Computed values

DFT-r2SCAN predicts that Li at the Cu position (LiCu) (site 1 of 2) in rhombohedral Ag<sub>3</sub>Cu<sub>4</sub> in R3, No. 146 (with 25% lithium) has a lattice constant a of 7.171 Å, a c-axis lattice parameter of 6.730 Å, an average nearest-neighbor distance at the 12-coordinate dopant site of 2.723 Å and a ΔV<sub>atom</sub>/V<sub>atom</sub> of 1.580 %. HSEsol predicts that neutral antisite Ag on the Cr sublattice (AgCr) in orthorhombic AgCrTiS<sub>4</sub> in I2<sub>1</sub>2<sub>1</sub>2<sub>1</sub>, No. 24 (28-atom supercell) (remark: doubtful: the moment doesn't fit the electron count, so bands are partly filled on this k-mesh) has a calculated HOMO-LUMO gap of 0.000 eV, a total spin moment m<sub>s</sub> of the cell of 8 μ_B and a largest local spin magnetic moment μ<sub>spin</sub> of 2.903 μ_B. r²SCAN+SOC predicts that Ta substituting for Zr in ZrIr2 in I41/amd (1 in 8) (remark: doubtful: it includes the strain energy of another functional's geometry) has a substitution energy E<sub>sub</sub> of 0.26 eV. DFT-PBEsol predicts that Rh3NiZn4 in P4/mmm has an elastic tensor component C<sub>33</sub> of 260.6 GPa, an elastic tensor component C<sub>44</sub> of 117.3 GPa and an isotropic Poisson ratio (VRH) of 0.316. MACE-MPA-0 (machine-learned potential) gives Ru at the Fe position (Ru<sub>Fe</sub>) in orthorhombic VFeIrPt in Pmmm, No. 47 (1 out of 8) a substitution energy E<sub>sub</sub> of 0.01 eV. LAK gives tetragonal TaRuAu in I4mm, No. 107 (remark: doubtful: it includes the strain energy of another functional's geometry) a ΔH<sub>f</sub> of -0.20 eV atom⁻¹. DFT-PBEsol gives monoclinic ordered In<sub>0.4</sub>Al<sub>0.6</sub>P<sub>0.2</sub>As<sub>0.8</sub> in Cm, No. 8 a hole eff. mass (directional harmonic avg.) of 0.358 m0, a VRH shear modulus G of 34.92 GPa, an isotropic Young's modulus in the Voigt–Reuss–Hill (VRH) scheme of 89.38 GPa, an isotropic Poisson ratio (VRH) of 0.280 and an empirically estimated Vickers hardness of 5.272 GPa. DFT-PBEsol predicts that Pt at the Pd position (PtPd) (next to 6 Au, 2 Cr and 4 Pd) in monoclinic CrPd<sub>3</sub>Au<sub>2</sub> in P2/m, No. 10 (1 out of 12) has a lattice constant a of 3.959 Å, a b of 3.865 Å, a c-axis lattice parameter of 6.267 Å, an average nearest-neighbor distance at the 12-coordinate dopant site of 2.792 Å and a ΔV<sub>atom</sub>/V<sub>atom</sub> of 0.075 %. DFT-r2SCAN predicts that Ge substituting for Ga in MnAu2Ga in Fm-3m (1 in 8) has a substitution energy E<sub>sub</sub> of 0.75 eV. r²SCAN+SOC predicts that the (110) face of tetragonal Sc<sub>5</sub>RhGa<sub>4</sub> in P4/mmm, No. 123 (slab thickness = 9.3 Å) has a work function φ of 3.82 eV. DFT (LDA) predicts that a neutral native Ti interstitial (Ti<sub>i</sub>) in monoclinic Ti<sub>2</sub>Se<sub>3</sub> in P2<sub>1</sub>/m, No. 11 (30-atom supercell) has a density of states N(E) averaged over approximately E<sub>F</sub> ± 0.4 eV of 0.791 states/eV per atom. HSE12s gives cubic HfCoNiIn in F-43m, No. 216 a magnetic moment per atom of 0.50 μB/atom.